| compound | symmetry | system | functional | mean outward NN displacement Δr around the defect [Å] | maximum atomic displacement in the host lattice [Å] |
|---|---|---|---|---|---|
| Au2Cu2SnSb | I4mm | neutral antisite tin on the antimony sublattice, 30-atom cell | r2SCAN meta-GGA | -0.019 | 0.057 |